Compound, Space group, System, Functional, Remark, Result
PbCuCe, P63/mmc, "(10-10) surface, a half-occupied layer of Ce termination above CuPb", r2SCAN meta-GGA, -, work function 2.14 eV
AlCoFe, P3m1, "(0001) surface, a half-occupied layer of Co termination above Al", r2SCAN meta-GGA, -, work function 4.29 eV
FeMnTe2, P-4m2, -, r2SCAN+rVV10, -, layer electron affinity 4.43 eV; layer thickness between outermost nuclei 3.43 Å; layer spacing in the crystal 6.30 Å; shortest contact between layers 4.04 Å
monoclinic HfO2, P21/c, S on O's site next to interstitial Cu, HSE06 hybrid DFT, S_O–Cu_i(+7) may not be converged; the host may rearrange around S_O–Cu_i(+7); a level of S_O–Cu_i may be missing, net spin moment (charge +7) 0 μB